Simulation summary

- Sn2Cu (space group Fm-3m, No. 225), tin-site lead, 1 out of 16: LDA (remark: doubtful: it includes the strain energy of another functional's geometry) substitutional energy 0.29 eV
- RhPd3Y2Ge4 (space group C222, No. 21), palladium-site nickel (4-fold site), 1 out of 9: PET-OMat-S (machine-learned potential) substitutional energy 0.41 eV
- BiCuSr (space group P-6m2, No. 187), bismuth-site tin, 1 out of 8: PET-MAD-S 1.6 (machine-learned potential) substitutional energy 0.52 eV
- CaScAu4Al2 (space group R-3m), Sn substituting for Al, 1 in 8: vdW-DF-cx (remark: doubtful: it includes the strain energy of another functional's geometry) substitutional energy 0.21 eV
- Ti2Hf3Se10 (space group P-3m1, No. 164), selenium-site iodine (site 3 of 5), 1 out of 30: LDA (remark: doubtful: it includes the strain energy of another functional's geometry) substitutional energy 0.01 eV
- HfCuScS4 (space group Imma, No. 74), sulfur-site phosphorus (next to 1 Cu, 1 Hf and 2 Sc), 1 out of 16: PET-OMat-S (machine-learned potential) substitutional energy 2.24 eV
- IrPbNaH6 (space group F-43m, No. 216), iridium-site nickel, 1 out of 4: r²SCAN+rVV10 substitutional energy 2.58 eV
- SnPtS3Te (space group Cm), As substituting for Te (site 1 of 2), 1 in 4: HSE06+D3(BJ) (remark: doubtful: it includes the strain energy of another functional's geometry) substitutional energy 0.67 eV
- Pt2Al3 (space group P-3m1), Bi substituting for Pt, 1 in 12: r²SCAN+SOC substitutional energy 5.56 eV
- MnCuTlSe2 (space group I-4m2, No. 119), manganese-site aluminum, 1 out of 5: PET-OMat-S (machine-learned potential) (remark: not the ground state) substitutional energy -0.53 eV
- cubic BaZrO3 (space group Pm-3m), Co substituting for Zr, 1 in 8: LDA (remark: doubtful: it includes the strain energy of another functional's geometry) substitutional energy 9.31 eV
- Hg2CdMgTe4 (space group I-42m, No. 121), mercury-site gallium, 1 out of 8: N12 (remark: doubtful: it includes the strain energy of another functional's geometry) substitutional energy 0.19 eV
- ScSr2SbO6 (space group C2/m, No. 12), antimony-site tin, 1 out of 4: PET-OMat-S (machine-learned potential) substitutional energy 0.95 eV
- ZrY2Sb3 (space group I4/mmm, No. 139), antimony-site phosphorus (next to 2 Y and 4 Zr), 1 out of 15: GGA-PBEsol substitutional energy -1.26 eV
- SnLa3O (space group R-3m, No. 166), oxygen-site nitrogen, 1 out of 7: r²SCAN substitutional energy 2.53 eV
- Zn2SiO5 (space group Cm), Al substituting for Zn, 1 in 8: r²SCAN substitutional energy -3.94 eV
- BiSnCu (space group F-43m, No. 216), tin-site aluminum, 1 out of 8: GGA-PBEsol (remark: doubtful) substitutional energy 0.03 eV
- D022 titanium trialuminide, titanium-site iron, 1 out of 9: r²SCAN substitutional energy 1.49 eV
- AuMg7 (space group Fm-3m, No. 225), magnesium-site cadmium (next to 12 Mg), 1 out of 56: HSE substitutional energy -0.51 eV
- Ga2In2S3Te3, sulfur-site selenium (site 1 of 3) in a sheet, 1 out of 6: MACE-MPA-0 (machine-learned potential) substitutional energy 0.06 eV
- Zn3Cd2O5 (space group Imm2, No. 44), cadmium-site lanthanum, 1 out of 6: MACE-MPA-0 (machine-learned potential) substitutional energy -4.65 eV
- Fe3Co4NiB4 (space group Cmm2), Ag substituting for Fe (next to 4 B, 8 Co, 1 Fe and 2 Ni), 1 in 9: GGA-PBEsol substitutional energy 2.49 eV
- Ga2Co2Y (space group I4/mmm, No. 139), yttrium-site lutetium, 1 out of 5: PET-OMAD-S (machine-learned potential) substitutional energy 0.52 eV
- RuTi2Sr3O9 (space group P-3m1, No. 164), strontium-site barium (site 2 of 2), 1 out of 6: PET-OMat-S (machine-learned potential) substitutional energy 0.41 eV
- Sn3CuAuCo (space group P-3m1, No. 164), copper-site palladium, 1 out of 6: PET-OMat-S (machine-learned potential) substitutional energy -0.92 eV
- zircon-type lanthanum orthovanadate, vanadium-site sodium, 1 out of 6: GGA-PBEsol (remark: doubtful: two programs disagree under PBEsol) substitutional energy 9.39 eV
- NbTiZr2N4 (space group P4mm, No. 99), nitrogen-site oxygen (next to 4 Nb, 1 Ti and 1 Zr), 1 out of 16: GGA-PBEsol substitutional energy -0.99 eV
- NiCaGe (space group P4/nmm, No. 129), germanium-site indium, 1 out of 8: LDA (remark: doubtful: it includes the strain energy of another functional's geometry) substitutional energy 0.56 eV
- B27 titanium monosilicide, silicon-site cadmium, 1 out of 16: GGA-PBEsol substitutional energy 2.71 eV
- TlSbP2S6 (space group P2_1, No. 4), thallium-site indium, 1 out of 4: MACE-MPA-0 (machine-learned potential) substitutional energy 0.28 eV
- Mn2Pd5Cu (space group I4/mmm), Ni substituting for Cu, 1 in 4: PET-OMat-S (machine-learned potential) substitutional energy 0.36 eV
- Zn3PrP3 (space group P6_3/mmc, No. 194), zinc-site gold (3-fold site), 1 out of 18: GGA-PBEsol substitutional energy 1.02 eV